First-principles data

orthorhombic RbSrCl3 (space group Pnma) / r2SCAN+rVV10 / hole polaron level above the VBM 3.16 eV / hole self-trapping energy 1.21 eV / activation energy for hole hopping 0.27 eV
orthorhombic aluminum oxychloride (space group Pmmn) / r2SCAN+rVV10 / hole polaron level above the VBM 2.45 eV / hole self-trapping energy 0.77 eV